DFT results

compound & space group & case & theory & calculated bandgap energy [eV] \\
\hline
YScN2 & P4/mmm & (110) surface, 21.3 Å film & BLYP & 0.1 \\
monoclinic MoWO$_{5}$ (molybdenum tungsten oxide) & No. 6 & - & HSE03 & 0.0 \\